compound & space group & system & functional & result \\
\hline
LuNi$_{3}$Si$_{2}$ & P6/mmm, no. 191 & (0001)-plane biaxial strain: +1.5% & r2SCAN meta-GGA & V/N 13.6 Å^3/atom \\
YAg$_{2}$Si$_{2}$ & I4/mmm, no. 139 & - & DFT-LDA & calculated band gap 0.00 eV \\
Ta$_{4}$Ru$_{5}$ & I4/mmm, no. 139 & - & PET-OMat-S (machine-learned potential) & formation energy -0.24 eV per atom \\
C$_{4}$H$_{10}$N$_{4}$Se$_{2}$ & P2$_{1}$/c, no. 14 & - & r2SCAN+D3(BJ)-ATM & V/N 10.5 Å^3/atom \\
LaY$_{2}$Co$_{4}$Pb$_{2}$ & C2/m, no. 12 & - & r2SCAN meta-GGA & theoretical density 8.339 g/cc; avg. NN distance r$_{NN}$ 2.569 Å; lattice constant a 10.53 Å; b lattice parameter 4.214 Å; c-axis lattice parameter 8.696 Å; angle β between the conventional lattice vectors a and c 94.04 deg \\
HfCuPb & P6$_{3}$/mmc, no. 194 & - & PET-OMat-S (machine-learned potential) & formation energy 0.07 eV per atom \\
ordered ScAs$_{0.5}$Sb$_{0.5}$ & Fd-3m, no. 227 & - & SevenNet-l3i5 (machine-learned potential) & formation energy -1.14 eV per atom \\
ordered Y$_{2}$S$_{0.5}$Te$_{2.5}$ & C2/m, no. 12 & - & HISS & V/N 33.0 Å^3/atom \\
ordered SnS$_{0.25}$Te$_{0.75}$ & R3m, no. 160 & - & MACE-MPA-0 (machine-learned potential) & formation energy -0.33 eV per atom \\
AgGaS2 & P3m1 & +1.5% uniaxial strain along [11-20] & DFT (PBEsol) & E$_{strain}$ 0.798 meV atom⁻¹; σ$_{uniaxial}$ (tensile > 0) 0.970 GPa \\
ordered MgGeP$_{0.5}$Sb$_{1.5}$ & C2, no. 5 & - & HSE06 hybrid DFT & calculated band gap 1.19 eV \\
CrAs$_{2}$Se$_{6}$ & R3, no. 146 & - & r2SCAN+rVV10 & N(E) within ~0.2 eV of E$_{F}$ 0.582 states/eV per atom; maximum local spin moment 2.946 Bohr magnetons \\
Hf$_{2}$Ti$_{2}$Cr$_{3}$N$_{7}$ & R3m, no. 160 & under an applied pressure of 3 GPa & TM & magnetic moment per atom 0.43 Bohr magnetons per atom \\
ScTi$_{4}$Tl$_{5}$ & P4/mmm, no. 123 & - & optB88-vdW & N(E) within ~0.2 eV of E$_{F}$ 0.917 states/eV per atom; maximum local spin moment 0.002 Bohr magnetons \\
LiTaS$_{3}$ & Pnma, no. 62 & (010)-plane biaxial strain: +3% & AM05 & calculated band gap 0.86 eV \\
Cu$_{8}$AgAu & P2/m, no. 10 & - & r2SCAN meta-GGA & formation energy 0.08 eV per atom \\